First-principles data

gas-phase TS for protolytic formation of SiBrF3 from SiBr2F2 and HF with release of HBr, singlet path by ωB97X-D3(BJ) => length of the developing hydrogen–bromine bond 1.80 Å, Mayer bond order of the forming H-Br bond 0.37
the reactant complex of the gas-phase protolysis ScBr3 + (CH3)2NNH2 → Sc(CH3N(CH3)NH)Br2 + HBr, singlet by ωB97X-D3(BJ) => r(H–Br) for the bond made in the reaction 2.91 Å, Mayer bond index of the H-Br bond that the reaction creates 0.00
pre-reaction complex of the gas-phase protolysis Sc(OH)Br2 + H2O → Sc(OH)2Br + HBr, singlet by ωB97X-D3(BJ) => r(H–Br) for the bond made in the reaction 3.02 Å, Mayer bond index of the H-Br bond that the reaction creates 0.00
gas-phase TS for protolytic formation of Ta(OH)4Br from Ta(OH)3Br2 and H2O with release of HBr, singlet path, step 2 of 2 by ωB97X-D3(BJ) => r(H–Br) for the bond made in the reaction 1.62 Å, Mayer bond index of the H-Br bond that the reaction creates 0.68
transition state for the gas-phase silylation reaction BBr3 + SiH2Cl2 → BBr2SiHCl2 + HBr, singlet path by ωB97X-D3(BJ) => length of the developing hydrogen–bromine bond 1.60 Å, Mayer bond order of the forming H-Br bond 0.52
pre-reaction complex of the gas-phase protolysis BBr2OH + H2O → BBr(OH)2 + HBr, singlet by ωB97X-D3(BJ) => r(H–Br) for the bond made in the reaction 2.80 Å, Mayer bond index of the H-Br bond that the reaction creates 0.03